Simulation summary

Q: What does r²SCAN+rVV10 give for tetragonal P4mm BaTiO3 (001) grown on a SrO-terminated SrRuO3(001) bottom electrode and capped with a Pd(001) top electrode, in short circuit (17 cation planes thick, ending in TiO2, cubic perovskite SrRuO3 and fcc Pd strained to fit the film, abrupt single-domain model, polarized away from the top interface, planes counted from the interface that the polarization points away from) (remark: not checked against measurements)?
A: The DOS at the Fermi level in cation layer 13 is 0.00036 per eV per cation, the DOS at the Fermi level in cation layer 14 is 2.9e-05 per eV per cation, the DOS at the Fermi level in cation layer 15 is 0.0046 per eV per cation, the DOS at the Fermi level in cation layer 16 is 0.0012 per eV per cation and the DOS at the Fermi level in cation layer 17 is 0.069 per eV per cation.